[r2SCAN+rVV10] silanol-terminated SiO2(101) in the α-cristobalite structure, αOH = 4.9 OH/nm² (single silanols only), reaction O-GaEt2* + H2O + H2O → O-GaEt(OH)* + C2H6 + H2O (co-reactant's ligand exchange; following O-H* + GaEt3 → O-GaEt2* + C2H6; the grafted Ga is bonded to one O and one OH of the surface), cell cross-section 1.63 nm² parallel to the surface: new Ga-O bond length in the product = 1.79 Å